DFT results

Formula; Symmetry; Case; Functional; Theoretical gap at face [eV]
CsCuUSe3; Cmcm; (100) surface, ending in CsCuUSe3 over CsCuUSe3; r²SCAN+rVV10; 0.15
C8H10Cl2MnN4O2 (1 0 0); C2/c; terminated by H over C; r²SCAN+rVV10; 1.39
ScSbSe3 (0 0 1); P21/m; terminated by Se over Se and Sb; r²SCAN+rVV10; 0.79
C2H20CuLi2N6O22P6 (0 0 1); P-1; terminated by H (out of LiH) over HN (out of HNO), H (out of CH), N, C (out of CH), O (out of HNO), H, Li (out of LiH) and HN; r²SCAN+rVV10; 1.16
BiScO3 (11-20); R3c; terminated by O over O and O; DFT-r2SCAN; 2.94
piemontite (Ca2MnAl2Si3O12(OH)); -; (1 0 -1) surface plane, terminated by half a plane of Al over O; r²SCAN+U; 1.54
HgGa4Sb4Te; R3m; (11-20) surface, ending in HgGa4Sb4Te over HgGa4Sb4Te; r²SCAN+rVV10; 0.21
RuIn3 (1 1 1); P42/mnm; terminated by half a plane of In over In; DFT-r2SCAN; 0.00
BaSnF6 (14-50); R-3; terminated by F (out of BaSnF2) over half a plane of F, half a plane of F, BaSnF (out of BaSnF2) and 2 F; DFT-r2SCAN; 5.77
CrVAsO6 (1 0 0); P42nm; terminated by 3 O over CrVAs; r²SCAN+U; 0.65
AgGeTaO5 (1 1 0); C2/c; terminated by O over AgGe; DFT-r2SCAN; 2.58
SrGa2O4 (1 0 0); P21/c; terminated by half a plane of O over half a plane of Sr, half a plane of O and O; DFT-r2SCAN; 2.71